When AuCa2Sn [P4/mmm, #123] is calculated with r²SCAN, the volume is 25.7 A^3/atom.